| formula | system | theory | mean qB(Gd) [e] | mean qB(Hf) [e] | mean qB(O) [e] |
|---|---|---|---|---|---|
| Gd:HfO2 in the antipolar Pbca phase, 6.25 cation% Gd, with compensating V_O on 1.56% of O sites | in-plane lattice fixed to the polar phase's (001) plane at -2% biaxial strain, most stable orientation of this phase, one Hf30Gd2O63 special quasirandom structure | r2SCAN+rVV10 | 2.21 | 2.72 | -1.37 |